| Compound | Symmetry | Functional | Direct absorption edge (α = 1 μm⁻¹) [eV] | Calculated offset of the absorption onset above the band gap [eV] | Direct absorption edge (α = 10 μm⁻¹) [eV] | Direct-transition absorption coefficient α(589 nm) [per μm] | Photovoltaic efficiency limit of a 0.5 μm film from direct optical transitions [%] |
|---|---|---|---|---|---|---|---|
| C8H7F3O6PbS | P-1 | r²SCAN+rVV10 shifted to the HSE06 gap | 3.37 | 0.10 | 3.61 | 0.00 | 1.8 |
| CaTe3O8 | C2/c | r²SCAN shifted to the HSE06 gap | 3.85 | 0.15 | 4.24 | 0.00 | 0.2 |